Computed values

Task: estimate the DFT-r2SCAN result for orthorhombic Au1 Nb6 Ti1 (Amm2).
Answer: magnitude of the Au quadrupole coupling constant 341 MHz and maximum gold nuclear quadrupole resonance (NQR) frequency 171 MHz

Task: estimate the r2SCAN with spin–orbit coupling result for tetragonal Bi1 Hf1 Ti2 (P4/mmm).
Answer: magneto-crystalline anisotropy energy density K_MCA -2.83 MJ/m³ and magnetic anisotropy ΔE -0.72 meV per magnetic atom

Task: estimate the DFT-r2SCAN result for orthorhombic Cu3 La4 Ni1 (Pmm2).
Answer: net spin moment 0.0 μB/atom

Task: estimate the r2SCAN with HSE06 band edges result for interstitial Sc (Sc_i) in rhombohedral N3 Sc1 W1 (R3c) (μi fixed by the host's decomposition phases) (remark: further charges may be stable).
Answer: formation energy (EF = Eg/2) 1.06 eV

Task: estimate the r2SCAN+rVV10 result for IrMoTe4 (P1).
Answer: n(Ir 5d) per atom summed over filled states 8.0, normalized first moment of the occupied Ir 5d projected density of states about the VBM -3.68 eV, n(Mo 4d) per atom summed over filled states 5.4, normalized first moment of the occupied Mo 4d projected density of states about the VBM -2.74 eV, n(Te 5s) per atom summed over filled states 1.8 and normalized first moment of the occupied Te 5s projected density of states about the VBM -11.88 eV

Task: estimate the r2SCAN with HSE06 band edges result for V on W's site in Ba3W2O9 (R-3c) (in the growth that favours it most) (remark: further charges may be stable).
Answer: formation energy (EF = Eg/2) 0.92 eV

Task: estimate the r2SCAN+rVV10 result for cubic Np1 Rb1 S3 (Pm-3m).
Answer: S 3p-band center vs. EF (occupied states) -2.27 eV

Q: What does DFT-r2SCAN give for orthorhombic Nb14 Pd1 Pt1 (Cmmm)?
A: The Vzz(Pt) is 19.0 ×10²¹ V/m² and the asymmetry parameter η of the Pt EFG tensor is 0.43.